Formula & Symmetry & Case & Functional & Remark & VBM depth below vacuum [eV] \\
\hline
Ag2W2O7 & P-1 & (011) surface plane, top layer Ag, then O, from the bulk band edges & r2SCAN & - & 5.50 \\
GdGaO3 & Pnma & (001) surface plane, top layer O, then 2 O and Gd, from the bulk band edges & r2SCAN & - & 6.24 \\
Ba5Ir2O10 & C2221 & (110) surface, ending in half a plane of Ba4O2 over O, from the bulk band edges & r2SCAN & - & 3.45 \\
SbO2 & Pnna & (011) surface, ending in 0.5 O (out of 2 O) over half a plane of Sb, 1.5 O (out of 2 O) and Sb, from the bulk band edges & r2SCAN & - & 7.87 \\
CuCdF4 & I4/mcm & (112) surface, ending in F over 2 F, from the bulk band edges & HSE06 & - & 9.31 \\
Cu2HgSiSe4 & Pmn21 & (110) surface plane, top layer HgSe, then CuSe, from the bulk band edges & r2SCAN & - & 4.79 \\
AlVO4 & C2221 & (100) surface, ending in Al over 2 O, from the bulk band edges & HSE06 & - & 9.18 \\
BaMnP2O7 & P21/c & (010) surface plane, top layer P, then O, from the bulk band edges & r²SCAN+U & - & 5.54 \\
BiMgO3 & P21/c & (010) surface plane, top layer O, then 2 O, from the bulk band edges & r2SCAN & - & 5.90 \\
ilmenite CdSnO3 & R-3 & (10-14) surface, ending in O over 2 O, from the bulk band edges & r2SCAN & - & 7.46 \\
YAgW2O8 & C2/m & (010) surface plane, top layer Y, then 2 O and W, from the bulk band edges & r2SCAN & - & 5.22 \\
Li4Sr3Si2N6 & C2/m & (110) surface plane, top layer half a plane of Sr, then N, from the bulk band edges & HSE06 & - & 2.25 \\
BaLa2ZnO5 & I4/mcm & (101) surface plane, top layer half a plane of O, then La, from the bulk band edges & HSE06 & - & 5.96 \\
ordered CuInTe1.5S0.5 & C2 & (20-1) surface plane, top layer Cu, then S, from the bulk band edges & r²SCAN+rVV10 & - & 5.07 \\
Ba4TiAs4 & P-43n & (210) surface plane, top layer As (out of Ba5As2), then Ba, As, Ba (out of Ba5As), Ti, 4 Ba (out of Ba5As) and As, from the bulk band edges & r²SCAN+rVV10 & - & 3.38 \\
La2MgGeO6 & R-3 & (10-11) surface plane, top layer half a plane of Mg, then O, from the bulk band edges & HSE06 & - & 4.81 \\
Li2CeP2 & P-3m1 & (10-12) surface plane, top layer P, then Li, from the bulk band edges & r2SCAN & - & 4.61 \\
Ca2ZnGe2O7 & P-421m & (110) surface, ending in Ca over 2 O, from the bulk band edges & HSE06 & - & 7.62 \\
Ag2CuTaTe4 & P-42m & (001) surface plane, top layer half a plane of Cu, then 2 Te, from the bulk band edges & HSE06 & - & 4.79 \\
Bi2O2Te & I4/mmm & (101) surface, ending in Bi over O, from the bulk band edges & HSE06 & - & 3.91 \\
LaYSe3 & Pnma & (101) surface plane, top layer La (out of LaSe2), then 2 Se (out of LaSe2) and Se, from the bulk band edges & HSE06 & - & 4.79 \\
stannite Cu2ZnSiTe4 & I-42m & (110) surface plane, top layer Cu2Te2, then ZnSiTe2, from the bulk band edges & r²SCAN+rVV10 & - & 5.24 \\
Ag2CuAsS4 & I-4 & (110) surface, ending in S over AgCu, from the bulk band edges & r2SCAN & - & 6.15 \\
ordered PbZr0.25Ti0.75O3 & I4mm & (310) surface plane, top layer half a plane of O, then Pb, from the bulk band edges & HSE06 & - & 5.86 \\
Sr2CuO3 & Immm & (101) surface, ending in Sr over O, from the bulk band edges & r2SCAN & The ionisation energy lies outside the usual range, so it may be wrong & 1.68 \\
C6H8Ag2N4O6S & P-1 & (1-11) surface plane, top layer Ag (out of AgC2HSO), then HN (out of HNO), O, CN, O (out of HNO), C2HSO (out of AgC2HSO) and 2 H, from the bulk band edges & HSE06 & - & 6.48 \\
KP & P212121 & (011) surface plane, top layer K, then K and K, from the bulk band edges & HSE06 & - & 2.04 \\
Ga2TeSe2 & I41md & (101) surface plane, top layer half a plane of Ga, then 3 Se, from the bulk band edges & r²SCAN+rVV10 & - & 5.41 \\
Zn5Te4Se & P3m1 & (11-20) surface, ending in Zn5Te4Se over Zn5Te4Se, from the bulk band edges & r²SCAN+rVV10 & - & 5.21 \\
ordered ZnSn0.5Si0.5As2 & I-42m & (001) surface plane, top layer half a plane of Zn, then 2 As, from the bulk band edges & HSE06 & - & 4.66 \\
FeNF2 & C2/m & (40-1) surface plane, top layer F, then Fe, from the bulk band edges & HSE06 & - & 6.22 \\
Ag2CdSiTe2Se2 & Fmm2 & (101) surface plane, top layer 2 Te, then Se, from the bulk band edges & HSE06 & - & 5.53 \\